r2SCAN+D3(BJ) predicts that neutral Cu at an interstitial site in paraelectric antimony sulfide iodide [Pnma, orthorhombic] (supercell of 24 atoms) has a largest displacement of a host atom of 0.192 Å.
r²SCAN gives neutral He at an interstitial site in Yb2RuH6 [Fm-3m, cubic] (supercell of 36 atoms) a largest displacement of a host atom of 0.031 Å.
r²SCAN predicts that a neutral Ca self-interstitial in CaLa3Te4 [Cmmm, orthorhombic] (supercell of 32 atoms) has a largest displacement of a host atom of 0.432 Å.
r²SCAN predicts that neutral H at an interstitial site in RhCo2Pt [P4/mmm, tetragonal] (supercell of 32 atoms) has a largest displacement of a host atom of 0.063 Å.
PBEsol gives a neutral Cl vacancy (6-fold site) in Rb2NaIrCl6 [I4/m, tetragonal] (supercell of 30 atoms) a largest displacement of a host atom of 0.401 Å.
r²SCAN gives a neutral Sn self-interstitial in Zr3Nb2Sn3 [P63/mcm, hexagonal] (supercell of 32 atoms) a largest displacement of a host atom of 0.233 Å.
r²SCAN gives a neutral O interstitial in In2Ga5PAs6 [R3m] (42-atom cell) a largest displacement of a host atom of 0.462 Å.
r²SCAN predicts that a neutral O vacancy (site 3 of 3) in Sr2TiPbO6 [P21/c, monoclinic] (supercell of 40 atoms) has a largest displacement of a host atom of 0.502 Å.
r²SCAN predicts that a neutral N interstitial in Ag3Ga2Al6 [R-3m] (44-atom cell) has a largest displacement of a host atom of 0.125 Å.
r²SCAN predicts that a neutral Pd self-interstitial in PdIn [P6/mmm, hexagonal] (supercell of 36 atoms) has a largest displacement of a host atom of 0.295 Å.
HSE06 gives neutral antisite P on the Ga sublattice in GaPO2S2 [P1, triclinic] (supercell of 36 atoms) a largest displacement of a host atom of 1.187 Å.
r²SCAN predicts that neutral O at an interstitial site in AuCuSi [F-43m, cubic] (supercell of 24 atoms) has a largest displacement of a host atom of 1.044 Å.